First-principles data

[HSE12] ZrS2I2, Br substituting for I in a sheet, 1 in 12: theoretical largest eigenvalue gap in the neighborhood of the Fermi level = 2.748 eV, theoretical gap between the highest occupied and lowest unoccupied levels = 2.748 eV
[PBE0] CdGa4P4S (Cm, no. 8): theoretical largest eigenvalue gap in the neighborhood of the Fermi level = 3.118 eV, theoretical gap between the highest occupied and lowest unoccupied levels = 3.118 eV
[HSE06] spinel CdIn2O4 (Fd-3m, no. 227), Ga_In center, x_Ga = 25%: theoretical largest eigenvalue gap in the neighborhood of the Fermi level = 2.606 eV, theoretical gap between the highest occupied and lowest unoccupied levels = 2.606 eV
[r²SCAN+D3(BJ)] moganite (SiO2), H_O center (site 1 of 3), 1 in every 24 substituted: theoretical largest eigenvalue gap in the neighborhood of the Fermi level = 3.513 eV, theoretical gap between the highest occupied and lowest unoccupied levels = 2.232 eV; vs experiment: undoped SiO2 (phase not stated): band gap = 9.0 eV (300 K)